Computed values

- 2D heterostructure MgAl2S4/MoO3: r²SCAN+rVV10 (remark: unreliable, as it has next to no gap) areal binding energy 11.4 meV Å⁻², separation between the two sheets 3.06 Å
- β-Al0.25In0.25Ga1.5O3/β-Al1.25In0.25Ga0.5O3 interface, coherently strained to (−201)-oriented β-AlIn0.5Ga0.5O3: a dielectric-dependent hybrid + spin-orbit coupling (remark: this method failed a lab check: barrier for holes) valence-band offset (β-Al0.25In0.25Ga1.5O3 minus β-Al1.25In0.25Ga0.5O3) 0.280 eV